First-principles data

PBEsol predicts that Si: silicon with 1 P added and 3 Si removed, in charge state +1, structure 418f82 has an energy change from the start of -0.02 eV.